Calculated properties

DD-PBE0 on HSE06 geometries gives an indium-on-aluminum substitution in sapphire (aluminium oxide) (charge +1, spin 1/2, about C1 symmetry, nucleus: Al with 6 O at 1.82 to 1.96 Å, 1.95 Å from the atom with the most spin) (remark: the isotropic part lacks core polarization) a ²⁷Al Fermi contact coupling A_iso of -11.3 MHz and an axial part b of the aluminum-27 hyperfine interaction (A∥ = A_iso + 2b) of 0.74 MHz.